- GaAs (111)B (clean, 2x2 reconstruction), neutral Te atom on As's site, 1.66 nm² cell: HSE06-D3(BJ)//r²SCAN+rVV10 (remark: r2SCAN+rVV10 missed its lab check) energy of the substituent replacing an adatom relative to layer 5 (negative if favourable) -0.53 eV, energy change on moving the solute from the fifth atomic layer to a threefold top-layer site (negative if favourable) -0.66 eV, third-atomic-layer segregation energy referenced to the fifth atomic layer (negative if exothermic) -0.18 eV